Calculated properties

amorphous InGaZnO4 of low density (5.24 g/cm³), Zn atom (bonded to 4 O; 2.77 Å from the defect) at interstitial H (charge -1; as a hydroxyl; nearest metals In at 2.5 Å, In at 2.7 Å, Zn at 2.8 Å, In at 2.8 Å and In at 3.1 Å) by LAK on r²SCAN geometries (remark: such values missed their lab check; a learned potential made the glass; metals trap two of the electrons, and in HSE06 such forms are almost never as stable as charge +1; includes a lasting rearrangement of the glass; the sign means little, as η is near 1) => ⁶⁷Zn quadrupolar coupling constant C_Q -25.7 MHz